{"compound": "trigonal SnPtS2Te2", "space_group": "#156", "system": "+2% biaxial strain in the (0001) plane", "method": "r²SCAN+D3(BJ)", "softest optical mode frequency at q = 0 (negative if unstable) [1/cm]": 27.47}
{"compound": "tetragonal PdPt3", "space_group": "#139", "method": "DFT (PBEsol)", "softest optical mode frequency at q = 0 (negative if unstable) [1/cm]": 113.7, "ρab (phonon-limited, 300 K) [micro-ohm cm]": 10.10, "c-axis resistivity due to electron-phonon scattering at 300 K [micro-ohm cm]": 13.38, "electron-phonon coupling parameter": 0.447, "conduction-electron mean free path at 300 K [nm]": 5.373}
{"compound": "monoclinic TaAu5", "space_group": "#12", "system": "at 6 GPa", "method": "DFT (PBEsol)", "softest optical mode frequency at q = 0 (negative if unstable) [1/cm]": 50.63}
{"compound": "monoclinic InGa2BPN3", "space_group": "#8", "method": "PET-OMAD-S (machine-learned potential)", "softest optical mode frequency at q = 0 (negative if unstable) [1/cm]": -372.9}
{"compound": "orthorhombic molybdenum trisulfide", "space_group": "#74", "method": "DFT (r2SCAN)", "softest optical mode frequency at q = 0 (negative if unstable) [1/cm]": -175.4}
{"compound": "tetragonal Na3Pd", "space_group": "#139", "method": "DFT (r2SCAN)", "softest optical mode frequency at q = 0 (negative if unstable) [1/cm]": 78.44}
{"compound": "monoclinic ordered Zr0.5Ti0.5Te2Br2", "space_group": "#5", "method": "BEEF-vdW", "softest optical mode frequency at q = 0 (negative if unstable) [1/cm]": 40.05}
{"compound": "rhombohedral strontium hexafluorotitanate", "space_group": "#166", "system": "-2.25% biaxial strain in the (0001) plane", "method": "SOGGA", "softest optical mode frequency at q = 0 (negative if unstable) [1/cm]": -66.95, "mean electronic dielectric constant ε∞": 2.736, "n∞ (orientational average)": 1.654, "linear birefringence (e-ray index minus o-ray index)": 0.040}
{"compound": "Nb2Mn3Ge", "space_group": "R-3m", "method": "DFT (PBEsol)", "softest optical mode frequency at q = 0 (negative if unstable) [1/cm]": 130.7}
{"compound": "orthorhombic ScIn2N3", "space_group": "#44", "method": "PET-OMAD-S (machine-learned potential)", "softest optical mode frequency at q = 0 (negative if unstable) [1/cm]": 102.1}
{"compound": "cubic TiOsTe", "space_group": "#216", "method": "DFT (PBEsol)", "softest optical mode frequency at q = 0 (negative if unstable) [1/cm]": 191.7, "linear birefringence (e-ray index minus o-ray index)": 0.000}
{"compound": "Pb4CGe3", "space_group": "P3m1", "method": "HISS", "softest optical mode frequency at q = 0 (negative if unstable) [1/cm]": 16.90}
{"compound": "hexagonal barium zinc oxysulfide", "space_group": "#186", "method": "PBEsol+U+D4", "softest optical mode frequency at q = 0 (negative if unstable) [1/cm]": 52.46, "mean electronic dielectric constant ε∞": 5.069, "n∞ (orientational average)": 2.252, "linear birefringence (e-ray index minus o-ray index)": -0.223}
{"compound": "tetragonal AgCuZnGeSe4", "space_group": "#82", "method": "PET-OMat-S (machine-learned potential)", "softest optical mode frequency at q = 0 (negative if unstable) [1/cm]": 43.42, "directionally averaged lattice thermal conductivity κL at 300 K [W m⁻¹ K⁻¹]": 1.866, "κL (⊥ c, 300 K) [W m⁻¹ K⁻¹]": 1.901, "lattice thermal conductivity parallel to c (300 K) [W m⁻¹ K⁻¹]": 1.796, "isotopically pure lattice thermal conductivity κ_pure at 300 K, averaged over x, y and z [W m⁻¹ K⁻¹]": 1.877}
{"compound": "cubic Ti3Si", "space_group": "#223", "system": "on the lattice of V3Si", "method": "DFT (r2SCAN)", "softest optical mode frequency at q = 0 (negative if unstable) [1/cm]": 219.4}
{"compound": "LiFeO6Cl", "space_group": "P312", "method": "hybrid DFT (HSE06)", "softest optical mode frequency at q = 0 (negative if unstable) [1/cm]": 175.9}
{"compound": "tetragonal KGaSnS4", "space_group": "#82", "method": "r²SCAN+D3(BJ)", "softest optical mode frequency at q = 0 (negative if unstable) [1/cm]": 73.40, "mean electronic dielectric constant ε∞": 4.484, "n∞ (orientational average)": 2.118, "linear birefringence (e-ray index minus o-ray index)": -0.066}
{"compound": "Ca3WO6", "space_group": "C2/m", "method": "DFT (r2SCAN)", "softest optical mode frequency at q = 0 (negative if unstable) [1/cm]": 14.35, "mean electronic dielectric constant ε∞": 4.033, "n∞ (orientational average)": 2.008}
{"compound": "tetragonal PbB2Se4", "space_group": "#97", "method": "DFT (r2SCAN)", "softest optical mode frequency at q = 0 (negative if unstable) [1/cm]": 19.95, "directionally averaged lattice thermal conductivity κL at 300 K [W m⁻¹ K⁻¹]": 2.392, "κL (⊥ c, 300 K) [W m⁻¹ K⁻¹]": 0.722, "lattice thermal conductivity parallel to c (300 K) [W m⁻¹ K⁻¹]": 5.730, "isotopically pure lattice thermal conductivity κ_pure at 300 K, averaged over x, y and z [W m⁻¹ K⁻¹]": 2.578}
{"compound": "rhombohedral Sr2PtPd3", "space_group": "#166", "system": "-1.6% biaxial strain in the (10-10) plane", "method": "DFT (r2SCAN)", "softest optical mode frequency at q = 0 (negative if unstable) [1/cm]": 76.22}
{"compound": "tetragonal LiTaN2", "space_group": "#122", "method": "DFT (r2SCAN)", "softest optical mode frequency at q = 0 (negative if unstable) [1/cm]": 182.9, "mean electronic dielectric constant ε∞": 5.718, "n∞ (orientational average)": 2.391, "linear birefringence (e-ray index minus o-ray index)": 0.259}
{"compound": "orthorhombic Ba2Cd2Au4ZnCu", "space_group": "#21", "system": "on the lattice of Ba2Cd2Au4ZnAg", "method": "PET-MAD-S 1.6 (machine-learned potential)", "softest optical mode frequency at q = 0 (negative if unstable) [1/cm]": 29.46}
{"compound": "tetragonal Cu2ScAlSe4", "space_group": "#121", "method": "DFT (r2SCAN)", "softest optical mode frequency at q = 0 (negative if unstable) [1/cm]": 56.09}
{"compound": "orthorhombic ordered In0.25Ga0.75Sb0.25As0.75", "space_group": "#38", "method": "DFT (PBEsol)", "softest optical mode frequency at q = 0 (negative if unstable) [1/cm]": 44.07}
{"compound": "hexagonal CaZrB4", "space_group": "#191", "method": "DFT (PBEsol)", "softest optical mode frequency at q = 0 (negative if unstable) [1/cm]": 196.7, "ρab (phonon-limited, 300 K) [micro-ohm cm]": 13.19, "electron-phonon coupling parameter": 0.324, "conduction-electron mean free path at 300 K [nm]": 11.33}
{"compound": "CdPb3Se3Te", "space_group": "R3m", "method": "DFT (r2SCAN)", "softest optical mode frequency at q = 0 (negative if unstable) [1/cm]": 35.33}
{"compound": "tetragonal TaSi5Mo2Ru4", "space_group": "#139", "method": "PET-OMAD-S (machine-learned potential)", "softest optical mode frequency at q = 0 (negative if unstable) [1/cm]": 96.26}
{"compound": "triclinic PCl2Br", "space_group": "#1", "method": "DFT-LDA", "softest optical mode frequency at q = 0 (negative if unstable) [1/cm]": 65.22, "mean electronic dielectric constant ε∞": 4.586, "n∞ (orientational average)": 2.141}
{"compound": "Sr2MgAlIn2", "space_group": "Cm", "system": "+2.25% uniaxial strain along [010]", "method": "PET-OMAD-S (machine-learned potential)", "softest optical mode frequency at q = 0 (negative if unstable) [1/cm]": 73.16}
{"compound": "TiWVC3", "space_group": "P3m1", "system": "+1% biaxial strain in the (10-10) plane", "method": "PET-OMAD-S (machine-learned potential)", "softest optical mode frequency at q = 0 (negative if unstable) [1/cm]": 96.07}
{"compound": "ZrNbRe2", "space_group": "P4/mmm", "method": "PET-OMAD-S (machine-learned potential)", "softest optical mode frequency at q = 0 (negative if unstable) [1/cm]": 121.2}
{"compound": "rhombohedral Na2SnTeO6", "space_group": "#148", "method": "DFT (PBEsol)", "softest optical mode frequency at q = 0 (negative if unstable) [1/cm]": 66.07, "mean electronic dielectric constant ε∞": 4.474, "n∞ (orientational average)": 2.115}